DFT results

Q: What does hybrid DFT (HSE06) give for the V_B-C_B complex in c-BN (charge +1, spin 3/2, about Cs symmetry, nucleus: B with 4 N at 1.53 to 1.57 Å, 3.08 Å from the atom with the most spin, mean of 2 alike) (remark: the sign means little, as η is near 1)?
A: The CQ(¹¹B) is 0.23 MHz and the asymmetry parameter of the electric-field-gradient (EFG) tensor is 0.91.